Simulation summary

Formula  Case  Theory  Remark  Desorption energy (E_des) of the etch product [eV]
fluorinated α-Al2O3(0001), with 15.3 F per nm²  reaction Al(DME)* + 3 F* → Al vacancy + AlF3(DME)(g) (DME = 1,2-dimethoxyethane) at a top Al atom (originally bonded to 3 O and 3 F), 1.37 nm² cell  rev-vdW-DF2//r2SCAN+rVV10  not checked against measurements; a state may be metastable  2.33
amorphous GaF3  reaction GaCl2* + F* → Ga vacancy + GaFCl2(g) at a top Ga atom (originally bonded to 5 F), 1.39 nm² cell  RPBE//r2SCAN+rVV10  not checked against measurements; a state may be metastable; one site of one small amorphous model  1.17
fluorinated β-Ga2O3(010), with 11.6 F per nm²  reaction Ga(tfac)* + 2 F* → Ga vacancy + GaF2(tfac)(g) (tfac = trifluoroacetylacetonate) at a top Ga atom (originally bonded to 3 F and 2 O), 1.37 nm² cell  rev-vdW-DF2//r2SCAN+rVV10  not checked against measurements; a state may be metastable; the surface is metastable, as it has a lower form  3.82
(100) HfF₄ surface  reaction HfI4* → Hf vacancy + HfI4(g) at a top Hf atom (originally bonded to 6 F), 1.52 nm² cell  HSE06-D3(BJ)//r2SCAN+rVV10  not checked against measurements  1.91
MgCl2(10-14)  reaction Mg(acac)2* → Mg vacancy + Mg(acac)2(g) at a top Mg atom (originally bonded to 5 Cl), 1.56 nm² cell  HSE06-D3(BJ)//r2SCAN+rVV10  not checked against measurements  2.63
F-terminated wurtzite ZnO(101̄0) with 11.9 F/nm²  reaction Zn(OCH3)* + F* → Zn vacancy + ZnF(OCH3)(g) at a top Zn atom (originally bonded to 4 F and 1 O), 1.34 nm² cell  rev-vdW-DF2//r2SCAN+rVV10  not checked against measurements; the surface is metastable, as it has a lower form  2.64
(101̄4) CoCl₂ surface  reaction Co(OCH3)2* → Co vacancy + Co(OCH3)2(g) at a top Co atom (originally bonded to 5 Cl), 1.49 nm² cell  HSE06-D3(BJ)//r2SCAN+rVV10  not checked against measurements  3.64
m-HfO₂(1̄11) fluorinated to 18.3 F per nm²  reaction HfBr2* + 2 F* → Hf vacancy + HfF2Br2(g) at a top Hf atom (originally bonded to already come out onto the surface, 6.3 Å from its site, and has 6 F), in a rebuilt form of the surface, 1.31 nm² cell  rev-vdW-DF2//r2SCAN+rVV10  not checked against measurements; the surface has many rebuilt forms, and lower ones may exist; the surface is metastable, as it has a lower form  2.39
five-coordinate site of α-AlF₃(011̄2)  reaction Al(Me2amd)2* + F* → Al vacancy + AlF(Me2amd)2(g) (Me2amd = N,N'-dimethylacetamidinate) at a top Al atom (originally bonded to 5 F), 1.92 nm² cell  rev-vdW-DF2//r2SCAN+rVV10  not checked against measurements; a state may be metastable  4.04
NiCl2(10-14)  reaction Ni(Me2amd)* + Cl* → Ni vacancy + NiCl(Me2amd)(g) (Me2amd = N,N'-dimethylacetamidinate) at a top Ni atom (originally bonded to 5 Cl), 1.44 nm² cell  RPBE//r2SCAN+rVV10  not checked against measurements  0.96
chlorinated m-HfO₂(1̄11), Cl areal density 9.2 × 10¹⁴ cm⁻²  reaction Hf(HCOO)2* + 2 Cl* → Hf vacancy + HfCl2(HCOO)2(g) at a top Hf atom (originally bonded to 4 O and 3 Cl), 1.31 nm² cell  r2SCAN+rVV10  not checked against measurements; includes the strain of a crowded layer; may include a rearrangement of the surface  3.19
ScF₃(100) (5-fold-coordinated site)  reaction Sc(NH3)2* + 3 F* → Sc vacancy + ScF3(NH3)2(g) at a top Sc atom (originally bonded to 5 F), 1.62 nm² cell  r2SCAN+rVV10  not checked against measurements; a state may be metastable; the vacancy's form may be peculiar to r2SCAN+rVV10  5.27
β-ZrF4(100) with one added ZrF4 unit  reaction Zr(Me2amd)3* + F* → ZrF(Me2amd)3(g) (Me2amd = N,N'-dimethylacetamidinate) at the added Zr atom (originally bonded to 6 F), 1.54 nm² cell  rev-vdW-DF2//r2SCAN+rVV10  not checked against measurements; a state may be metastable  2.15